Simulation summary

| Formula | Symmetry | Method | N(E) within ~0.4 eV of EF [states/eV per atom] |
|---|---|---|---|
| GeNi6Si5 | Pm, No. 6 | DFT-LDA | 0.299 |